First-principles data

- triclinic Zn$_2$Cu$_4$Si$_2$Se$_5$S$_3$ (space group P1): PET-OMAD-S (machine-learned potential) arithmetic mean of the Voigt and Reuss shear moduli 31.58 GPa, aggregate Young's modulus Y (VRH) 83.13 GPa, Γ-point frequency of the computational cell's topmost phonon branch 470.7 cm⁻¹, ΔE$_{mix}$ vs. Pmn21 Cu$_2$ZnSiS$_4$ and Pmn21 Cu$_2$ZnSiSe$_4$ 1.881 meV per atom, Poisson's ratio from the Hill-averaged bulk and shear moduli 0.316, longitudinal wave velocity of the polycrystalline aggregate 4.862 km/s
- LiRhS2 (space group P-3m1): vdW-DF-cx theoretical bandgap energy 0.81 eV